First-principles data

Within rev-vdW-DF2, a 4-layer stack of GaSe in AbbA BccB AbbA BaaB stacking (sites lettered from the bottom, anions in capitals) (remark: not checked against measurements) is found to have an average electrostatic potential at the atoms of layer 2 relative to those of layer 1 (layers numbered from the bottom) of -13.3 mV, an average electrostatic potential at the atoms of layer 3 relative to those of layer 2 (layers numbered from the bottom) of 25.8 mV and an average electrostatic potential at the atoms of layer 4 relative to those of layer 3 (layers numbered from the bottom) of -12.7 mV. AbbA–BccB–CbbC–BaaB-stacked 4L GaS (stacking written from the bottom layer up, anion sites capitalized) was studied in HSE06 on r2SCAN+rVV10 geometries (remark: not checked against measurements), where its average electrostatic potential at the atoms of layer 2 relative to those of layer 1 (layers numbered from the bottom) equals 0.4 mV, its average electrostatic potential at the atoms of layer 3 relative to those of layer 2 (layers numbered from the bottom) equals 0.0 mV and its average electrostatic potential at the atoms of layer 4 relative to those of layer 3 (layers numbered from the bottom) equals -14.2 mV.